Calculated properties

ReAlSi in C2/m, monoclinic / r2SCAN / calculated band gap: 0.00 eV
ordered K<sub>0.5</sub>Na<sub>0.5</sub>AuH<sub>3</sub> in P4/nmm, tetragonal / HSE06 / calculated band gap: 1.56 eV
Sr<sub>2</sub>TiGeO<sub>6</sub> in P4/mmm, tetragonal / HSE06 / calculated band gap: 3.33 eV
KNa2Al3F12 in C2 / r2SCAN / calculated band gap: 7.38 eV
anti-K2NiF4-type Sr<sub>4</sub>P<sub>2</sub>O / HSE06 / calculated band gap: 1.92 eV
ScSBr in Cmcm, orthorhombic / HSE06 / calculated band gap: 3.22 eV
Sn<sub>2</sub>(BF<sub>4</sub>)Cl<sub>3</sub> in P31m, trigonal / HSE06 / calculated band gap: 3.54 eV
SrLa<sub>2</sub>Cd<sub>2</sub>H<sub>2</sub> in I4/mmm, tetragonal / LDA / calculated band gap: 0.00 eV
SrGeSeS in Pmc2<sub>1</sub>, orthorhombic / HSE06 / calculated band gap: 1.19 eV
LiSbTe<sub>2</sub> in R-3m, rhombohedral / DD-RSH-CAM with spin-orbit coupling / calculated band gap: 0.81 eV
BaPb2Sb2As2 in R-3m / r2SCAN / calculated band gap: 0.00 eV
In<sub>4</sub>SnS<sub>4</sub> in Pa-3, cubic / HSE06 / calculated band gap: 2.19 eV
RbSrSb in P4/nmm, tetragonal / HSE06 / calculated band gap: 1.85 eV
GeHSeF in P2<sub>1</sub>, monoclinic / HSE06 / calculated band gap: 1.79 eV
Lu4Nb3O12(AsO4) in P-4 / G0W0 with spin-orbit coupling / calculated band gap: 5.89 eV
BaZnPF in P4/nmm, tetragonal / HSE06 / calculated band gap: 1.22 eV